Calculated properties

Within r²SCAN molecular dynamics, the recoil ejection of SiH from the surface of Si(110), with one H on each top Si atom (kick 25° from the outward normal at a random open azimuth to the group SiH as a whole, which has 3 Si-Si bonds to the surface and whose Si lies 1.22 Å below the highest atom, 1.25 nm² cell at 0 K, one trajectory after a recoil of 11.61 eV) is found to have an increase in potential energy at t = 7.28 fs of 1.42 eV, an increase in potential energy at t = 13.63 fs of 3.20 eV, an increase in potential energy at t = 21.46 fs of 4.96 eV, an increase in potential energy at t = 30.11 fs of 6.42 eV, an increase in potential energy at t = 40.53 fs of 6.80 eV and an increase in potential energy at t = 53.05 fs of 6.86 eV.

Within r²SCAN molecular dynamics, one impact of a neutral 6.8 eV Xe atom on clean Pt(111) (incident at 45° from the normal, on a line that passes 0.92 Å from Pt at the top and 1.05 Å from Pt at the top, slab at 0 K, depths below the host's highest atom, negative above it) (remark: one trajectory, not a mean) is found to have an increase in potential energy at t = 1.3 fs of -0.06 eV, an increase in potential energy at t = 24 fs of -0.10 eV, an increase in potential energy at t = 44.4 fs of -0.12 eV, an increase in potential energy at t = 64.9 fs of -0.04 eV, an increase in potential energy at t = 85.6 fs of 0.34 eV and an increase in potential energy at t = 107.4 fs of 1.82 eV.

Within r²SCAN molecular dynamics, one impact of a neutral 35 eV Ar atom on fluorinated m-HfO2(-111) slab with F coverage of 18.3 nm⁻² (incident along the normal, aimed at a point 0.1 Å from the highest Hf atom, on a line that passes 0.54 Å from F 1.8 Å above the top and 0.10 Å from Hf at the top, slab at 0 K, depths below the host's highest atom, negative above it) (remark: one trajectory, not a mean) is found to have an increase in potential energy at t = 1 fs of 0.00 eV, an increase in potential energy at t = 6 fs of 0.14 eV, an increase in potential energy at t = 11 fs of 1.94 eV, an increase in potential energy at t = 16.5 fs of 10.17 eV, an increase in potential energy at t = 19.1 fs of 12.17 eV and an increase in potential energy at t = 24.9 fs of 6.37 eV.

Within r²SCAN molecular dynamics, one impact of a neutral 15 eV He atom on clean W(100) (incident along the normal, on a line that passes 0.55 Å from W at the top and 1.49 Å from W 1.5 Å below the top, slab at 0 K, depths below the host's highest atom, negative above it) (remark: one trajectory, not a mean) is found to have an increase in potential energy at t = 0.5 fs of 0.03 eV, an increase in potential energy at t = 2.9 fs of 0.10 eV, an increase in potential energy at t = 5.3 fs of 0.27 eV, an increase in potential energy at t = 7.8 fs of 1.28 eV, an increase in potential energy at t = 11 fs of 11.92 eV and an increase in potential energy at t = 11.5 fs of 10.39 eV.

Within r²SCAN molecular dynamics, one impact of a neutral 14 eV Ar atom on graphite(0001) (incident at 45° from the normal, on a line that passes 1.90 Å from C at the top and 0.92 Å from C at the top, slab at 0 K, depths below the host's highest atom, negative above it) (remark: one trajectory, not a mean) is found to have an increase in potential energy at t = 1.3 fs of -0.03 eV, an increase in potential energy at t = 9.2 fs of 0.08 eV, an increase in potential energy at t = 17.2 fs of 0.68 eV, an increase in potential energy at t = 25.5 fs of 2.49 eV, an increase in potential energy at t = 35 fs of 4.65 eV and an increase in potential energy at t = 46.4 fs of 4.71 eV.

One impact of a neutral 5 eV Cl atom on clean Cu(111) (incident along the normal, aimed at a point 0.1 Å from the highest Cu atom, on a line that passes 0.10 Å from Cu at the top and 1.36 Å from Cu 2.1 Å below the top, slab at 0 K, depths below the host's highest atom, negative above it) was studied in r²SCAN molecular dynamics (remark: the total energy wasn't well conserved; one trajectory, not a mean), where its increase in potential energy at t = 1.3 fs equals -1.69 eV, its increase in potential energy at t = 11.5 fs equals -2.65 eV, its increase in potential energy at t = 21.1 fs equals -2.90 eV, its increase in potential energy at t = 30.8 fs equals 2.65 eV, its increase in potential energy at t = 41.4 fs equals -2.24 eV and its increase in potential energy at t = 67.6 fs equals 0.45 eV.

One impact of a neutral 25 eV Ar atom on p(2×2) buckled-dimer model of the bare Si0.5Ge0.5(100) surface (incident along the normal, on a line that passes 0.80 Å from Ge at the top and 1.81 Å from Ge 1.5 Å below the top, slab at 0 K, depths below the host's highest atom, negative above it) was studied in r²SCAN molecular dynamics (remark: one trajectory, not a mean), where its increase in potential energy at t = 1.2 fs equals 0.01 eV, its increase in potential energy at t = 7.1 fs equals 0.13 eV, its increase in potential energy at t = 13.1 fs equals 0.87 eV, its increase in potential energy at t = 19.2 fs equals 3.75 eV, its increase in potential energy at t = 26.2 fs equals 11.26 eV and its increase in potential energy at t = 28 fs equals 11.71 eV.

The recoil ejection of Si(NH2) from the surface of NH2/NH-terminated β-Si3N4(0001) (6.0 and 6.0 nm⁻², respectively) (kick along the outward normal to the group Si(NH2) as a whole, which has 3 Si-N bonds to the surface and whose Si lies 2.27 Å below the highest atom, 1.50 nm² cell at 0 K, one trajectory after a recoil of 22.62 eV) was studied in r²SCAN molecular dynamics, where its increase in potential energy at t = 56.99 fs equals 15.14 eV, its increase in potential energy at t = 70.96 fs equals 15.91 eV, its increase in potential energy at t = 85.3 fs equals 16.03 eV and its increase in potential energy at t = 98.78 fs equals 14.63 eV.

One impact of a neutral 50 eV Ar atom on amorphous SiO2 slab bearing 1.4 free OH groups per square nanometer (incident at 75° from the normal, on a line that passes 1.57 Å from O 0.6 Å below the top and 1.87 Å from O 0.4 Å below the top, slab at 0 K, depths below the host's highest atom, negative above it) was studied in r²SCAN molecular dynamics (remark: one trajectory, not a mean; a learned potential made the glass), where its increase in potential energy at t = 23.7 fs equals 5.33 eV, its increase in potential energy at t = 26.4 fs equals 5.36 eV, its increase in potential energy at t = 40.4 fs equals 6.90 eV, its increase in potential energy at t = 54.6 fs equals 5.73 eV, its increase in potential energy at t = 64 fs equals 5.86 eV and its increase in potential energy at t = 78.1 fs equals 4.81 eV.